Calculated properties

Task: estimate the RPBE//rev-vdW-DF2 result for the dissociation of adsorbed Al(CH2CHCH2)(C2H5) into adsorbed Al(C2H5) and CH2CHCH2 on the Al-terminated NiAl(100) surface.
Answer: forward activation barrier from the adsorbed reactant 0.10 eV